{"compound": "4H-SiC", "space_group": "P63mc", "system": "vacancy of C next to interstitial H, on the quasi-cubic site of C, net spin 1 μB at charge +2 and 0 μB at charge +1, in a metastable form at charge +2", "method": "HSE", "remark": "one charge is never the lowest (negative U); such values missed their lab check", "relaxation energy (charge +2, from the geometry of charge +1) [eV]": 0.82, "Huang Rhys factor (charge +2, from the geometry of charge +1)": 20, "effective phonon energy (charge +2, along the +2/+1 configuration coordinate) [meV]": 39, "relaxation energy (charge +1, from the geometry of charge +2) [eV]": 0.82, "Huang Rhys factor (charge +1, from the geometry of charge +2)": 18, "effective phonon energy (charge +1, along the +2/+1 configuration coordinate) [meV]": 43}
{"compound": "hydroxylated α-cristobalite SiO2(101) (single silanols, 4.9 OH/nm²)", "system": "reaction Y-O-H* + InMe3 → Y-O-InMe2* + CH4 (next cycle's ligand exchange; following O-H* + YCp3 → O-Y(C5H5)2* + CpH and then O-Y(C5H5)2* + H2O → O-Y(C5H5)(OH)* + CpH and then O-Y(C5H5)(OH)* + H2O → O-Y(OH)2* + CpH; the grafted Y is bonded to three O and one OH of the surface), 1.63 nm² cell", "method": "transition-state theory on rev-vdW-DF2//r²SCAN+rVV10", "remark": "r2SCAN+rVV10 missed its lab check on barriers; a surface group had already gained or lost an atom, unlike in the equation; the reference surface relaxed to a lower form; the starting fragment isn't quite the equation's", "log10 of the rate constant of crossing the barrier in s⁻¹ (from the adsorbed state, 300 °C)": 3.9, "log10 of the rate constant of crossing the barrier in s⁻¹ (from the adsorbed state, 400 °C)": 5.2}
{"compound": "gas-phase dissociative ionization e⁻ + SeH(SMe) → SeH + SMe⁺ (rearranged) + 2 e⁻", "method": "ωB97M-V//ωB97X-D3(BJ)", "remark": "not checked against measurements", "thermochemical threshold energy at 0 K [eV]": 10.15}
{"compound": "low-density amorphous InGaZnO4 (5.24 g/cm³)", "system": "In atom (neighbours O at 2.11, 2.11, 2.12, 2.24 and 2.39 Å; nearest metal Ga at 2.87 Å; 4.89 Å from the defect) at an O vacancy holding one H (charge 0; as H on metal; the missing O was bonded to 1 In, 1 Ga and 1 Zn; nearest metals In at 1.5 Å, Ga at 1.8 Å, Zn at 2.2 Å, Zn at 3.4 Å and Zn at 3.5 Å)", "method": "r²SCAN", "remark": "not checked against measurements; a learned potential made the glass; this method's Ga and In couplings were 30 to 70% too small in two measured radicals; the isotropic part lacks core polarization; this form is never the stable one in HSE06", "isotropic ¹¹⁵In hyperfine coupling [MHz]": 214, "principal ¹¹⁵In hyperfine value (smallest in size) [MHz]": 211, "principal ¹¹⁵In hyperfine value (middle in size) [MHz]": 211, "principal ¹¹⁵In hyperfine value (largest in size) [MHz]": 220}
{"compound": "Zr at the Σ5 (001) twist grain boundary in fcc Cu", "system": "substituting for Cu 1.1 Å from the boundary plane, one solute atom per 0.64 nm²", "method": "r²SCAN", "remark": "this method missed its lab check; may depend strongly on the coverage", "segregation energy from a substitutional site in bulk Cu (negative if bound) [eV]": -0.59}
{"compound": "polar Pca2₁ HfO2 with cation-site fractions of 6.25% Y and 6.25% Nb", "system": "clamped to the polar phase's (001) plane at 0% biaxial strain, in its own lowest orientation, one quasi-random Hf28Y2Nb2O64 cell", "method": "HSE06 on r²SCAN+rVV10 geometries", "remark": "not checked against measurements", "calculated band gap (counting any defect levels) [eV]": 4.7}
{"compound": "AbbA BccB → AbbA CaaC sliding transition in GaSe-type Ga2SSe bilayers with Se faces at the interface (S-Ga-Ga-Se below, Se-Ga-Ga-S above)", "system": "sites lettered from the bottom, anions in capitals", "method": "rev-vdW-DF2", "remark": "not checked against measurements; sensitive to the choice of valence shells", "interlayer binding energy [meV/Å²]": 15.94, "sliding barrier [meV per unit cell]": 12.80, "sliding barrier per area [meV/Å²]": 1.084, "peak interlayer shear stress [MPa]": 256}
{"compound": "a-InGaZnO (In:Ga:Zn = 1:4:1)", "system": "O atom (bonded to 4 Ga; 3.94 Å from the defect) at an O vacancy holding one H (charge +1; as H on metal; the missing O was bonded to 2 Ga and 1 Zn; nearest metals Ga at 1.7 Å, Ga at 2.2 Å, Zn at 2.7 Å, Ga at 2.9 Å and Ga at 3.5 Å)", "method": "r²SCAN", "remark": "not checked against measurements; a learned potential made the glass; without the cell's charged background, about 0.2 eV higher per unit of positive charge; with the core hole its sign may differ", "initial-state O 1s binding-energy shift (relative to its element's mean in the defect-free film) [eV]": 0.93, "initial-state O 1s binding-energy shift (relative to the same atom without the defect) [eV]": 0.16}